First-principles data

compound & space group & case & method & remark & ΔE$_f$ [eV/atom] & measured \\
\hline
In$_4$Te$_2$SeS & Pm, no. 6 & - & PBEsol+D3(BJ) & doubtful: it includes the strain energy of another functional's geometry & -0.3 & - \\
InTe & R3m, no. 160 & 2D slab, 1 layer & PET-OMAD-S (machine-learned potential) & doubtful: it includes the strain energy of another functional's geometry & -0.3 & - \\
Ag$_2$In$_3$ & P-3m1, no. 164 & - & MACE-MPA-0 (machine-learned potential) & - & 0.0 & - \\
zinc-blende CuCl & F-43m, no. 216 & - & r2SCAN & doubtful: it includes the strain energy of another functional's geometry & -0.5 & formation enthalpy = -34.3 kcal/mol (291 K) \\
Ti2AlC MAX phase & P63/mmc & - & PET-OMAD-S (machine-learned potential) & - & -0.8 & - \\
Cs$_2$Pt$_3$Se$_4$ & Fmmm, no. 69 & - & PBEsol & - & -0.7 & - \\
In$_2$GaAlSb$_4$ & Pmm2, no. 25 & - & LDA & - & -0.1 & - \\
Cs$_2$Pb$_2$BrCl$_5$ & I4/mmm, no. 139 & - & LDA & doubtful: it includes the strain energy of another functional's geometry & -1.6 & - \\